Computed values

Task: estimate the DFT-HSE06 result for the H–Mg complex (H_i–Mg_Al) in alpha-aluminum oxide (net spin moment: 1 μB for charge -1, 0 μB for charge -2, metastable defect configuration for charge -1) (remark: one charge is never the lowest (negative U); the pair isn't bound at some charges; such values missed their lab check).
Answer: full width at half maximum of the emission band at 0 K for hole capture at charge -2 0.88 eV

Q: What does HISS give for the O–H complex (O_i–H_i) in monoclinic hafnia (P2_1/c, #14) (net spin moment: 1 μB for charge 0, 0 μB for charge -1) (remark: one charge is never the lowest (negative U); such values missed their lab check)?
A: The spectral width of the emission at T = 0 K (e⁻ capture, initial q = 0) is 0.65 eV.

Task: estimate the DD-r²SCAN result for the nitrogen–vacancy centre (VC–NC) in cubic carbon (C) (Fd-3m, #227) (net spin moment: 2 μB for charge -1, 1 μB for charge -2) (remark: such values missed their lab check).
Answer: spectral width of the emission at T = 0 K (e⁻ capture, initial q = -1) 0.23 eV and full width at half maximum of the emission band at 0 K for hole capture at charge -2 0.22 eV

Q: What does DD-r²SCAN give for Ge on Y's site in cubic Y2O3 (Ia-3) (on the Y site with 6 O neighbours at a mean 2.28 Å, net spin 1 μB at charge -2 and 0 μB at charge -3) (remark: the host also self-traps holes; such values missed their lab check)?
A: The full width at half maximum of the emission band at 0 K for hole capture at charge -3 is 0.50 eV.

Q: What does HISS give for the O–Li complex (ON–LiGa) in gallium(III) nitride (GaN) (net spin moment: 2 μB for charge +1, 1 μB for charge 0) (remark: such values missed their lab check)?
A: The spectral width of the emission at T = 0 K (e⁻ capture, initial q = +1) is 0.48 eV.

Task: estimate the HISS result for Ga on Al's site next to a vacancy of N in wurtzite AlN (P63mc) (net spin 1 μB at charge 0 and 0 μB at charge -1, in a metastable form at charge 0) (remark: such values missed their lab check).
Answer: spectral width of the emission at T = 0 K (e⁻ capture, initial q = 0) 0.52 eV and full width at half maximum of the emission band at 0 K for hole capture at charge -1 0.55 eV

Q: What does DD-r²SCAN give for the C–Al complex (CSi–AlSi) in alpha-quartz silicon dioxide (net spin moment: 2 μB for charge +1, 1 μB for charge 0) (remark: such values missed their lab check)?
A: The spectral width of the emission at T = 0 K (e⁻ capture, initial q = +1) is 0.79 eV.

Task: estimate the DD-r²SCAN result for the vacancy–O complex (VGa–OAs) in gallium(III) arsenide (GaAs) (net spin moment: 1 μB for charge -1, 0 μB for charge -2) (remark: such values missed their lab check).
Answer: spectral width of the emission at T = 0 K (e⁻ capture, initial q = -1) 0.15 eV and full width at half maximum of the emission band at 0 K for hole capture at charge -2 0.08 eV

Q: What does DFT-r2SCAN give for the H–Cl complex (H_i–Cl_C) in 4H-silicon carbide (P6_3mc, #186) (quasi-cubic C site, spin moment 0 μB in charge state +2 and 1 μB in charge state +1) (remark: depends on the cell's size; such values missed their lab check)?
A: The spectral width of the emission at T = 0 K (e⁻ capture, initial q = +2) is 0.27 eV and the full width at half maximum of the emission band at 0 K for hole capture at charge +1 is 0.46 eV.

Q: What does DD-r²SCAN give for substitutional La on the Ca site (LaCa) in fluorite calcium fluoride (net spin moment: 1 μB for charge 0, 0 μB for charge -1, metastable defect configuration for charge 0) (remark: such values missed their lab check)?
A: The full width at half maximum of the emission band at 0 K for hole capture at charge -1 is 0.58 eV.

Task: estimate the HISS result for the Se–Bi complex (SeSi–BiSi) in silicon (Si) (net spin moment: 0 μB for charge +1, 1 μB for charge 0) (remark: it has rearranged away from the named sites; such values missed their lab check).
Answer: full width at half maximum of the emission band at 0 K for hole capture at charge 0 0.08 eV

Q: What does DFT-HSE06 give for the vacancy–Sn complex (VO–SnIn) in bixbyite indium(III) oxide (Ia-3, #206) (In site with O coordination number 6 and average bond distance 2.19 Å, supercell moment 0 μB for charge +3, 1 μB for charge +2) (remark: one charge is never the lowest (negative U); the pair isn't bound at some charges; the host also self-traps holes; such values missed their lab check)?
A: The full width at half maximum of the emission band at 0 K for hole capture at charge +2 is 0.40 eV.

Task: estimate the DD-r²SCAN result for substitutional Ag on the Ge site (AgGe) in rutile germania (P4_2/mnm, #136) (net spin moment: 0 μB for charge +1, 1 μB for charge 0, metastable defect configuration for charge +1) (remark: such values missed their lab check).
Answer: spectral width of the emission at T = 0 K (e⁻ capture, initial q = +1) 0.65 eV

Task: estimate the DD-r²SCAN result for As on the Ga site (AsGa) in CuAu-type InGaAs2 (net spin moment: 1 μB for charge +1, 0 μB for charge 0) (remark: such values missed their lab check).
Answer: full width at half maximum of the emission band at 0 K for hole capture at charge 0 0.11 eV

Q: What does HISS give for the Si–vacancy pair (VGe–SiGe) in germanium (Ge) (net spin moment: 1 μB for charge -1, 2 μB for charge -2) (remark: the spin is unsure; the pair isn't bound at some charges; such values missed their lab check)?
A: The spectral width of the emission at T = 0 K (e⁻ capture, initial q = -1) is 0.09 eV.

Task: estimate the HISS result for substitutional Bi on the Ga site (BiGa) in beta-gallium(III) oxide (C2/m, #12) (Ga site with O coordination number 6 and average bond distance 2.00 Å, supercell moment 1 μB for charge +1, 0 μB for charge 0) (remark: the host also self-traps holes; such values missed their lab check).
Answer: full width at half maximum of the emission band at 0 K for hole capture at charge 0 0.54 eV